Simulation summary

With GGA-PBEsol, we obtain for Al randomly substituted for Lu in Al<sub>2</sub>Lu [Fd-3m, no. 227] (18% of Lu sites, equivalent to 5.9 per 100 total lattice sites) a smallest nearest-neighbour separation between lutetium atoms of 3.27 Å, a minimum interatomic distance r<sub>min</sub> for Lu-Al pairs of 3.05 Å and a smallest nearest-neighbour separation between aluminum atoms of 2.65 Å.